Calculated properties

PET-OMat-S (machine-learned potential) predicts that intermetallic TaRhNi2 (space group P4/mmm) has an elastic constant C44 of 130.3 GPa, a Poisson's ratio (Hill average) of 0.306, a longitudinal speed of sound in a polycrystal of 5.319 km/s, a transverse speed of sound in a polycrystal of 2.809 km/s and an elastic Debye temperature of 395.6 K.

r²SCAN predicts that the (001) surface plane of HfZr2Cr2N5 (hafnium zirconium chromium nitride) (space group C2/m) (9.8 Å thick) has a density of states within about 0.2 eV of the Fermi level of 0.260 states/eV per atom and a spin polarisation near the Fermi level of 3.44 %.

r²SCAN predicts that neutral tungsten on the bromine site (site 1 of 2) in WCl2Br2 (space group Immm) (calculated in a cell of 30 atoms) has a net spin moment of the cell of 1.019 μB and a largest spin moment on one atom of 1.000 μB.

PET-OMat-S (machine-learned potential) predicts that Sc2ZrCoCu2Al3 (space group Amm2) has a bulk modulus of 103 GPa.

EAM (force field) predicts that the intermetallic CoPd3Ni4(100) surface (space group I4/mmm) (3.7 Å thick) has a surface energy of 1.74 J/m².

Experimentally, undoped Sc2O3 (Ia-3) has a band gap of 6.0 eV (approximate). DD-RSH-CAM gives Si at the O position (Si_O) in cubic scandium sesquioxide (substitution level 1/24) (remark: doubtful) a theoretical widest gap near the Fermi level of 3.169 eV.

GGA-PBEsol predicts that Mg4Sc5Rh (space group P4/mmm) (remark: doubtful) has a density of states within about 0.2 eV of the Fermi level of 0.975 states/eV per atom.

PET-OMat-S (machine-learned potential) gives a neutral Ir vacancy (next to 4 Cu and 8 Ir) in Ir3Cu (space group C2/m) (36-atom cell, Ir-rich) a defect formation energy of 1.55 eV.

GGA-PBEsol gives the intermetallic SrPtGa3(100) surface (space group I4mm) (13.1 Å thick) a surface energy of 1.01 J/m².

r²SCAN predicts that the (100) surface of GaAl4As4Sb (space group I-4m2) (6.1 Å film) has an ionization potential of 5.10 eV.

vdW-DF3-opt1 predicts that Ni at the Au position (Ni_Au) in intermetallic TiAu4 (space group C2/m) (substitution level 1/24) has a density of states within about 0.4 eV of the Fermi level of 0.588 states/eV per atom.

r²SCAN+SOC gives the intermetallic HfIrIn(10-10) surface (space group P-62m) (15.5 Å thick) a density of states within about 0.2 eV of the Fermi level of 0.419 states/eV per atom.

GGA-PBEsol gives W substituting for Sc (15-fold site) in Sc5Si3 (space group P63/mcm) (1 in 30) a density of states within about 0.4 eV of the Fermi level of 0.682 states/eV per atom.

r²SCAN predicts that the intermetallic RuPt(11-20) surface (space group P-6m2) (5.5 Å thick) has a mean distance to the nearest neighbour of 2.556 Å, a distance between the film's outermost nuclei of 4.021 Å and a shortest distance between two atoms of 2.495 Å.

r²SCAN gives Y5Ge3 (yttrium germanide) (space group Fmmm) a lattice constant a of 11.00 Å, a lattice constant b of 11.01 Å and a lattice constant c of 13.31 Å.

MS1 gives the (100) surface plane of GaAlSb2 (gallium aluminum antimonide) (space group Pmn21) (4.3 Å thick) (remark: doubtful: it includes the strain energy of another functional's geometry) a surface energy of 0.48 J/m².

HSE06 predicts that ScAgSnS4 (space group Imma) has a theoretical band gap of 0.97 eV.

HSE06 predicts that BaBePH (space group P3m1) has an energy of formation of -0.77 eV per atom.

LDA gives In3TiSn2O6 (indium titanium tin oxide) (space group C2/m) (remark: doubtful: it includes the strain energy of another functional's geometry) an energy of mixing from InSnO2 and InTiO2 in the R-3m structure of -38.27 meV/atom.

MS0 gives Br at the Se position (Br_Se) (next to 2 Au and 1 Mn) in MnAuSe4 (manganese gold selenide) (space group P2/m) (6.25% Br-doped) a density of states within about 0.4 eV of the Fermi level of 0.227 states/eV per atom, a spin polarisation near the Fermi level of -46.14 %, a net spin moment of the cell of 7.048 μB and a largest spin moment on one atom of 1.986 μB.

r²SCAN gives the (10-11) surface of BaFe2H6 (space group P6/mmm) (12.3 Å film) a surface energy of 0.65 J/m².

r²SCAN predicts that Pt substituting for Ir (14-fold site) in Sc2Ir5P2 (space group P4/mmm) (1 in 20) has a density of states within about 0.4 eV of the Fermi level of 0.318 states/eV per atom.

EAM (force field) gives intermetallic PtCu2Al (space group I-4m2) (remark: without LO-TO splitting) a top optical phonon of 304 cm⁻¹.

mBEEF predicts that neutral Sb on the P site (Sb_P) (site 1 of 3) in In4P3Sb (space group P1) (32-atom supercell, referenced to the pure elements) (remark: doubtful: it includes the strain energy of another functional's geometry) has a defect formation energy of 0.31 eV.

HSE06 gives Sr3CaS4 (strontium calcium sulfide) (space group Cmmm) a shear modulus (Hill average) of 35.80 GPa, a Young's modulus (Hill average) of 87.77 GPa, a Poisson's ratio (Hill average) of 0.226, a longitudinal speed of sound in a polycrystal of 5.467 km/s, a transverse speed of sound in a polycrystal of 3.253 km/s and an elastic Debye temperature of 359.8 K.

MS-PBEl predicts that neutral H in an interstitial position (H_i) in intermetallic Mg2IrAl3 (space group R-3m) (24-atom supercell, referenced to the pure elements) (remark: doubtful: it includes the strain energy of another functional's geometry) has a defect formation energy of 0.48 eV.

r²SCAN+rVV10 gives Ti at the vanadium position (Ti_V) (5-fold site) in V4N3 (vanadium nitride) (space group I4/mmm) (substitution level 1/20) a substitution energy of -1.24 eV.

LDA gives the (100) surface of CrIr2Rh (space group I4/mmm) (3.8 Å film) (remark: doubtful) a largest spin moment on one atom of 0.003 μB.

GGA-PBEsol predicts that intermetallic Ir3Co4 (space group P-1) has a longitudinal speed of sound in a polycrystal of 5.735 km/s, a transverse speed of sound in a polycrystal of 3.307 km/s and an elastic Debye temperature of 478.5 K.

HSE06 gives Mn2ZnC (space group R3m) a theoretical band gap of 0.00 eV.

HSE06 gives a neutral Pt-on-P antisite (4-fold site) in Ca2MgPt7P3 (space group I-4m2) (26-atom cell) a density of states within about 0.4 eV of the Fermi level of 0.263 states/eV per atom.

r²SCAN gives the intermetallic AuIn2SnBi(11-20) surface (space group P3m1) (9.0 Å thick) a mean distance to the nearest neighbour of 2.821 Å, a distance between the film's outermost nuclei of 8.186 Å and a shortest distance between two atoms of 2.687 Å.